Simulation summary

Task: estimate the PBEsol result for the band of the O-H stretch of weakly hydrogen-bonded OH bonded to Si (the highest in wavenumber of 3 such; one mode per cell) at the reacting site after the step Hf-O-H* + HfCl4 → Hf-O-HfCl3* + HCl (earlier: HfCl4 binds at O-H and loses Cl as HCl, then H2O replaces the grafted group's Cl with OH, releasing HCl (three times)) on α-cristobalite SiO2(101) with 4.9 single silanols per nm² (1.6 nm² cell) (remark: the product may have lower forms).
Answer: mean length of the stretching bonds 0.979 Å

Q: What does PBEsol give for the band of the symmetric Hf-Cl stretch of Cl bonded to Hf (mixed with the motion of the slab's own bonds; one mode per cell) at the reacting site after the step O-H* + O-HfCl3* → (O)2HfCl2* + HCl (earlier: HfCl4 binds at O-H and loses Cl as HCl) on Si(100)-(2×1), with one OH and one H on each dimer, and every OH on the same side of the row (1.2 nm² cell) (remark: the product may have lower forms)?
A: The mean length of the stretching bonds is 2.327 Å.

Task: estimate the r²SCAN+rVV10 result for the band of the symmetric C-H stretch of CH3 bonded to C (2 modes per cell) at the reacting site after the step O-H* + GaEt3 → O-GaEt2* + C2H6 on hydroxylated m-HfO2(-111) with 2.3 terminal and 2.3 bridging OH groups per nm² (slab model with a cell area of 1.3 nm²) (remark: the product may have lower forms).
Answer: mean length of the stretching bonds 1.098 Å and Cartesian force constant between the bond's two atoms (along the bond) 28.3 eV/Å²

Task: estimate the PBEsol result for the band of the Si-C stretch of CH3 bonded to Si (mixed with the rock of CH3 bonded to Si; 3 modes per cell) at the reacting site after the step N-H* + SiMe3(NMe2) → N-SiMe3* + HNMe2 on β-phase Si3N4 (10-10) surface with areal densities of 4.5 NH2/nm² and 4.5 NH/nm² (slab model with a cell area of 1.3 nm²) (remark: the product may have lower forms).
Answer: mean length of the stretching bonds 1.880 Å

Task: estimate the rev-vdW-DF2 result for the band of the O-H stretch of OH bonded to Ga (one mode per cell) at the reacting site before the step O-H* + O-SiH3* → (O)2SiH2* + H2 (earlier: SiH3(NiPr2) binds at O-H and loses NiPr2 as HNiPr2) on a-InGaZnO4 (6.9 OH/nm²) (slab model with a cell area of 1.2 nm²) (remark: one small patch, and a learned potential made the glass).
Answer: mean length of the stretching bonds 0.973 Å

Task: estimate the r²SCAN+rVV10 result for the band of the symmetric Co-C stretch of CH bonded to two C and Co (one mode per cell) at the reacting site after the step CoCp(CO)2 → Co(C5H5)(CO)* + CO* on pristine Ru(0001) slab (slab model with a cell area of 1.0 nm²) (remark: the product may have lower forms).
Answer: mean length of the stretching bonds 2.062 Å, Cartesian force constant between the bond's two atoms (along the bond) 5.4 eV/Å² and share of the named motion in the band 73 %